First-principles data

Compound	Space group	Theory	Result	experimental value
CSe2 (carbon diselenide)	C2/c	r2SCAN+D3(BJ)	ρ 3.188 g/cm^3; mean nearest-neighbour distance 1.692 Å; lattice constant a 8.471 Å; unit-cell parameter b 8.274 Å; c 6.055 Å; conventional-cell β 123.4 degrees	-
BaNa2Y	P4/mmm	r²SCAN	ρ 2.765 g/cm^3; mean nearest-neighbour distance 3.709 Å; lattice constant a 3.709 Å; c 11.89 Å; mean Na-site bond distance (CN = 13) 3.986 Å	-
Tl4AgBr3I2	C2/m	r²SCAN	ρ 6.421 g/cm^3; mean nearest-neighbour distance 3.085 Å; lattice constant a 16.50 Å; unit-cell parameter b 4.635 Å; c 11.56 Å; conventional-cell β 123.9 degrees	-
rock-salt boron nitride	-	HSE06	ρ 3.953 g/cm^3; mean nearest-neighbour distance 1.734 Å; lattice constant a 3.468 Å; mean B-site bond distance (CN = 6) 1.734 Å	BN (phase not stated): density 2.3 g/cm³ (pyrolytic)
HfW	P2_1/m	r²SCAN	ρ 16.33 g/cm^3; mean nearest-neighbour distance 2.766 Å; lattice constant a 2.959 Å; unit-cell parameter b 4.578 Å; c 5.559 Å; conventional-cell β 101.9 degrees	-
VZnAl2	I-4m2	r²SCAN	ρ 4.989 g/cm^3; mean nearest-neighbour distance 2.592 Å; lattice constant a 3.666 Å; c 8.435 Å; mean V-site bond distance (CN = 12) 2.727 Å	-
HfRuCuSi2	I-4m2	r²SCAN	ρ 9.139 g/cm^3; mean nearest-neighbour distance 2.440 Å; lattice constant a 3.745 Å; c 10.35 Å; mean Ru-site bond distance (CN = 8) 2.505 Å	-
Pb6ZnSTe6	R3m	HSE06	ρ 7.765 g/cm^3	-
Hf3NbAl2C2	P3m1	r²SCAN	ρ 9.182 g/cm^3; mean nearest-neighbour distance 2.414 Å; lattice constant a 3.213 Å; c 14.29 Å; mean Nb-site bond distance (CN = 3) 2.222 Å	-
Hf2TaZr3N6	R32	r²SCAN	ρ 10.66 g/cm^3; mean nearest-neighbour distance 2.244 Å; lattice constant a 5.429 Å; c 16.39 Å; mean Zr-site bond distance (CN = 6) 2.287 Å	-
Sr2PbS4	P21/m	r²SCAN	ρ 4.320 g/cm^3; mean nearest-neighbour distance 2.622 Å; lattice constant a 7.111 Å; unit-cell parameter b 7.013 Å; c 8.250 Å; conventional-cell β 107.4 degrees	-
Ca2PbSb2	Immm	r²SCAN	ρ 5.811 g/cm^3; mean nearest-neighbour distance 3.156 Å; lattice constant a 4.525 Å; unit-cell parameter b 7.433 Å; c 9.020 Å; mean Pb-site bond distance (CN = 8) 3.299 Å	-
HfW2C2	Immm	r²SCAN	ρ 14.76 g/cm^3; mean nearest-neighbour distance 2.151 Å; lattice constant a 3.113 Å; unit-cell parameter b 4.247 Å; c 9.706 Å; mean Hf-site bond distance (CN = 4) 2.246 Å	-
AuAsO4	C2/c	r²SCAN	ρ 6.058 g/cm^3; mean nearest-neighbour distance 1.749 Å; lattice constant a 8.031 Å; unit-cell parameter b 5.878 Å; c 7.849 Å; conventional-cell β 96.33 degrees	-
RbLiZnF6	P312	r²SCAN	ρ 3.253 g/cm^3; mean nearest-neighbour distance 1.995 Å; lattice constant a 5.128 Å; c 6.093 Å; mean Zn-site bond distance (CN = 6) 1.885 Å	-
BeZnGe2As4	I-4	HSE06	ρ 5.083 g/cm^3; mean nearest-neighbour distance 2.337 Å; lattice constant a 5.538 Å; c 11.06 Å; mean Zn–neighbor distance (4 nearest neighbors) 2.441 Å; mean Be–neighbor distance (4 nearest neighbors) 2.275 Å	-